First-principles data

* Pd1 Pt1 Ti2 (P4/mmm): optB86b-vdW energy of formation -0.7 eV/atom
* Ag2 Au2 Sb1 Sn1 (R3m): hybrid DFT (HSE06) energy of formation 0.0 eV/atom
* MgMoAu2 (P4/mmm): LAK (remark: doubtful: it includes the strain energy of another functional's geometry) energy of formation 0.0 eV/atom
* YSc3Al4Si4 (Cm): DFT-PBEsol energy of formation -0.6 eV/atom
* Ga1 Li1 Mg2 S4 (I-42m): PET-MAD-S 1.6 (machine-learned potential) energy of formation -1.4 eV/atom
* Ge4 Si2 Ta3 (C222): DFT (r2SCAN) energy of formation -0.3 eV/atom
* Al2 Mo1 Zn1 (I-4m2): optPBE-vdW energy of formation -0.2 eV/atom
* InAl2Te3 (C2/m): PET-OMAD-S+D3(BJ) (machine-learned potential) energy of formation -0.2 eV/atom